DFT results

formula & space group & system & functional & remark & maximum zone-center phonon frequency (no LO-TO splitting) [cm⁻¹] \\
\hline
Cd$_{4}$SSe$_{2}$Te$_{3}$Zn$_{2}$ & P1, triclinic & +1% biaxial strain in the (100) plane & MACE-MPA-0 (machine-learned potential) & without LO-TO splitting & 248 \\